crystal & symmetry & case & method & result \\
\hline
CuSi₃Sr₂ & Fmmm & - & isotropic Eliashberg theory in r2SCAN & isotropic Migdal–Eliashberg critical temperature 0.0 K \\
Sc5Si6 & Cmmm & - & isotropic Eliashberg theory in r2SCAN & isotropic Migdal–Eliashberg critical temperature 0.0 K \\
B2 ruthenium aluminide & Pm3̄m & - & isotropic Eliashberg theory in r2SCAN & isotropic Migdal–Eliashberg critical temperature 0.2 K \\
CaSn₃ & Pm3̄m & - & isotropic Eliashberg theory in PBEsol & isotropic Migdal–Eliashberg critical temperature 0.2 K \\
Al₄CoSc₂Si₂ & I4/mmm & - & isotropic Eliashberg theory in r2SCAN & isotropic Migdal–Eliashberg critical temperature 0.0 K \\
Ti8N2H & C2/m & - & isotropic Eliashberg theory in r2SCAN & isotropic Migdal–Eliashberg critical temperature 1.3 K \\
MoNb₃Se₈ & Pm & - & isotropic Eliashberg theory in r2SCAN & isotropic Migdal–Eliashberg critical temperature 15.8 K \\
N₃Sc₄ & R3̄m & - & isotropic Eliashberg theory in r2SCAN & isotropic Migdal–Eliashberg critical temperature 0.0 K \\
Ba₂CaGe₂N₂ & P2₁/m & - & isotropic Eliashberg theory in r2SCAN & isotropic Migdal–Eliashberg critical temperature 0.0 K \\
Cu₄Si₂Zr & P4₂/mnm & - & isotropic Eliashberg theory in r2SCAN & isotropic Migdal–Eliashberg critical temperature 0.0 K \\
CaCuGa4 & Cmcm & - & isotropic Eliashberg theory in r2SCAN & isotropic Migdal–Eliashberg critical temperature 1.6 K \\
Na₂PdSr₃ & Cmmm & - & isotropic Eliashberg theory in r2SCAN & isotropic Migdal–Eliashberg critical temperature 0.0 K \\
Sr3Ni4Cu2P6 & Immm & - & isotropic Eliashberg theory in r2SCAN & isotropic Migdal–Eliashberg critical temperature 1.4 K \\
Al5Si & Cmmm & - & isotropic Eliashberg theory in r2SCAN & isotropic Migdal–Eliashberg critical temperature 4.3 K \\
ordered ScSe₀.₂S₀.₈ & R3̄m & - & isotropic Eliashberg theory in PBEsol & isotropic Migdal–Eliashberg critical temperature 5.2 K \\
Ho₂Sc₃Se₆ & C2/m & - & isotropic Eliashberg theory in r2SCAN & isotropic Migdal–Eliashberg critical temperature 0.3 K \\
nickeline (nickel arsenide) & - & - & isotropic Eliashberg theory in r2SCAN & isotropic Migdal–Eliashberg critical temperature 0.7 K \\
GePt₅ & C2/m & - & isotropic Eliashberg theory in PBEsol & isotropic Migdal–Eliashberg critical temperature 0.0 K \\
Bi₂ZnZr₆ & P6̄2m & - & isotropic Eliashberg theory in PBEsol & isotropic Migdal–Eliashberg critical temperature 0.0 K \\
Zr3TaC4 & Pm-3m & - & isotropic Eliashberg theory in r2SCAN & isotropic Migdal–Eliashberg critical temperature 1.6 K \\
Al₂Ge₃La₂ & R3̄m & spin-orbit: if heavy & isotropic Eliashberg theory in r2SCAN & isotropic Migdal–Eliashberg critical temperature 0.0 K \\
SbSc₃Te₂ & R3̄m & spin-orbit: if heavy & Eliashberg theory (on r2SCAN's linear response, with PBEsol's spin-orbit correction) & isotropic Migdal–Eliashberg critical temperature 0.0 K; anisotropic Migdal–Eliashberg critical temperature T_c (r²SCAN, SOC-corrected where applicable) 0.0 K; λ_e-ph 0.24; logarithmic average phonon frequency ω_log in r2SCAN, including any spin-orbit correction 16.1 meV; r2SCAN electronic specific heat coefficient γ, including any spin-orbit correction 8.58 mJ/(mol K²); electron–phonon coupling constant times mean square phonon energy (r2SCAN, including any spin–orbit correction) 88 meV² \\
Al₂Pd & Fm3̄m & - & isotropic Eliashberg theory in r2SCAN & isotropic Migdal–Eliashberg critical temperature 0.4 K \\
HfN₄Zr₃ & P3̄m1 & spin-orbit: if heavy & Eliashberg theory (on r2SCAN's linear response, with PBEsol's spin-orbit correction) & isotropic Migdal–Eliashberg critical temperature 0.0 K; anisotropic Migdal–Eliashberg critical temperature T_c (r²SCAN, SOC-corrected where applicable) 0.0 K; λ_e-ph 0.13; logarithmic average phonon frequency ω_log in r2SCAN, including any spin-orbit correction 34.1 meV; r2SCAN electronic specific heat coefficient γ, including any spin-orbit correction 1.58 mJ/(mol K²); electron–phonon coupling constant times mean square phonon energy (r2SCAN, including any spin–orbit correction) 249 meV² \\